## NiCrO4·H2O (C2/c, no. 15)
r2SCAN+U results
formation energy: -1.41 eV/atom

## LiCrP2O7 (C2)
r2SCAN+U results
formation energy: -2.53 eV/atom

## C4H8Cl3NO (Cc, no. 9)
r2SCAN+rVV10 shifted to the HSE06 gap results
onset of direct absorption at 1 per μm: 5.42 eV
calculated onset above band gap: 0.17 eV
onset of direct absorption at 10 per μm: 6.43 eV
direct absorption at 589 nm: 0.00 per μm
efficiency of an ideal solar cell 0.5 μm thick by direct absorption: 0.0 %

## Mg5Ga12Al2 (C2/m)
r2SCAN meta-GGA results
mean Bader basin volume (Mg): 7.5 Å³
mean Bader basin volume (Ga): 24.0 Å³
mean Bader basin volume (Al): 14.3 Å³

## Rb2LaAtO6 (R-3m)
r2SCAN meta-GGA results
nearest neighbours (At–O): 1.99 Å
nearest neighbours (La–O): 2.29 Å
nearest neighbours (Rb–O): 2.82 Å

## Tl3HgZn2F9 (P-3m1, no. 164)
r2SCAN meta-GGA results
mean electron effective mass: 2.40 m_e

## La2GeBi (Cmcm, no. 63)
r2SCAN+rVV10 results
absorption of a small sphere in water (400 to 700 nm): 13 μm²/μm³
absorption of a small sphere in water (700 to 1350 nm): 5.5 μm²/μm³

## Na2GaBSe4 (I-4)
r2SCAN meta-GGA results
nearest neighbours (B–Se): 2.08 Å
nearest neighbours (Ga–Se): 2.42 Å
nearest neighbours (Na–Se): 2.81 Å